Simulation summary

Task: estimate the DFT-r2SCAN result for CoIn$_{3}$ (P4$_{2}$/mnm) (r2SCAN-relaxed structure).
Answer: average Fermi velocity 4.30 ×10⁵ m/s

Q: What does DFT-HSE06 give for LiPdGa$_{2}$ (Fm$\bar{3}$m) (r2SCAN-relaxed structure)?
A: The average Fermi velocity is 13.6 ×10⁵ m/s.

Task: estimate the DFT-PBEsol result for Li2CuAs (P63/mmc) (r2SCAN structure).
Answer: average Fermi velocity 6.52 ×10⁵ m/s

Q: What does DFT-PBEsol give for C15 LaRh$_{2}$ (r2SCAN-relaxed structure)?
A: The average Fermi velocity is 4.53 ×10⁵ m/s.

Q: What does r2SCAN + SOC give for Rh$_{2}$B (Pnma) (r2SCAN-relaxed structure, b < a < c)?
A: The average Fermi velocity is 2.57 ×10⁵ m/s.

Q: What does LAK give for LuAuGe (P6$_{3}$mc) (r2SCAN-relaxed structure)?
A: The average Fermi velocity is 4.65 ×10⁵ m/s.

Task: estimate the DFT-PBEsol result for Li$_{2}$MgPb (Fm$\bar{3}$m) (r2SCAN-relaxed structure).
Answer: average Fermi velocity 9.21 ×10⁵ m/s

Q: What does LAK give for orthorhombic WTe$_{2}$ (structure optimized with r2SCAN, axes chosen so that c > b > a) (remark: without dispersion, so weakly bound layers or chains may lie too far apart; its Fermi surface is small, so slight doping could change this greatly)?
A: The average Fermi velocity is 3.31 ×10⁵ m/s.

Q: What does DFT-r2SCAN give for Td-NbIrTe$_{4}$ (structure optimized with r2SCAN, axes chosen so that c > b > a) (remark: without dispersion, so weakly bound layers or chains may lie too far apart; its Fermi surface is small, so slight doping could change this greatly)?
A: The average Fermi velocity is 2.31 ×10⁵ m/s.

Task: estimate the r2SCAN + SOC result for Ca$_{3}$Pb (Pm$\bar{3}$m) (r2SCAN-relaxed structure) (remark: its Fermi surface is small, so slight doping could change this greatly; it has a gap, or nearly one, in some functional, so may be no metal; the lattice has imaginary phonons at 295 K in one or more functionals).
Answer: average Fermi velocity 3.56 ×10⁵ m/s

Q: What does DFT-PBEsol give for CaCuP (P6$_{3}$/mmc) (r2SCAN-relaxed structure) (remark: it has a gap, or nearly one, in some functional, so may be no metal)?
A: The average Fermi velocity is 3.55 ×10⁵ m/s.

Q: What does DFT-r2SCAN give for Ta2Se3 (P21/m) (r2SCAN structure, axes b < a < c)?
A: The average Fermi velocity is 3.25 ×10⁵ m/s.